DFT results

Calculations on InHfSbO6 in P-31c with DFT (r2SCAN) yield a bulk over shear modulus of 2.17, a longitudinal sound speed of 6.00 km/s, a transverse sound speed of 3.21 km/s, a mean sound speed of 3.58 km/s, a Debye temperature of 461 K and a minimum lattice thermal conductivity of 1.3 W/(m K).

With DFT (r2SCAN), we obtain for monoclinic Fe1 S12 Ti6 in C2/m, no. 12 (remark: metallic, and in good metals electrons carry most of the heat) a bulk over shear modulus of 1.33, a longitudinal sound speed of 5.59 km/s, a transverse sound speed of 3.42 km/s, a mean sound speed of 3.78 km/s, a Debye temperature of 425 K and a minimum lattice thermal conductivity of 0.99 W/(m K).

With DFT (r2SCAN), we obtain for cubic Fe2 Nb1 Ru1 in F4̄3m, no. 216 (remark: metallic, and in good metals electrons carry most of the heat) a bulk over shear modulus of 2.52, a longitudinal sound speed of 5.92 km/s, a transverse sound speed of 3.02 km/s, a mean sound speed of 3.38 km/s, a Debye temperature of 419 K and a minimum lattice thermal conductivity of 1.2 W/(m K).

With DFT (r2SCAN), we obtain for orthorhombic Gd1 Ni4 Si1 in Cmmm, no. 65 (remark: metallic, and in good metals electrons carry most of the heat) a bulk over shear modulus of 2.22, a longitudinal sound speed of 5.54 km/s, a transverse sound speed of 2.94 km/s, a mean sound speed of 3.29 km/s, a Debye temperature of 412 K and a minimum lattice thermal conductivity of 1.1 W/(m K).

Calculations on tetragonal Mg4 Sc5 Zr1 in P4/mmm, no. 123 with DFT (r2SCAN) (remark: metallic, and in good metals electrons carry most of the heat) yield a bulk over shear modulus of 2.07, a longitudinal sound speed of 5.53 km/s, a transverse sound speed of 3.00 km/s, a mean sound speed of 3.35 km/s, a Debye temperature of 348 K and a minimum lattice thermal conductivity of 0.78 W/(m K).

With DFT (r2SCAN), we obtain for Bi2CuIrO8 in Cmmm (remark: metallic, and in good metals electrons carry most of the heat) a bulk over shear modulus of 2.41, a longitudinal sound speed of 5.04 km/s, a transverse sound speed of 2.60 km/s, a mean sound speed of 2.92 km/s, a Debye temperature of 375 K and a minimum lattice thermal conductivity of 1.1 W/(m K).

With DFT (r2SCAN), we obtain for cubic Ga7 Ni16 Sc6 in Fm3̄m, no. 225 (remark: metallic, and in good metals electrons carry most of the heat) a bulk over shear modulus of 2.17, a longitudinal sound speed of 5.71 km/s, a transverse sound speed of 3.05 km/s, a mean sound speed of 3.41 km/s, a Debye temperature of 427 K and a minimum lattice thermal conductivity of 1.2 W/(m K).

With DFT (r2SCAN), we obtain for tetragonal Al4 Fe3 Zn1 in P4/mmm, no. 123 (remark: metallic, and in good metals electrons carry most of the heat) a bulk over shear modulus of 1.59, a longitudinal sound speed of 6.59 km/s, a transverse sound speed of 3.86 km/s, a mean sound speed of 4.28 km/s, a Debye temperature of 540 K and a minimum lattice thermal conductivity of 1.4 W/(m K).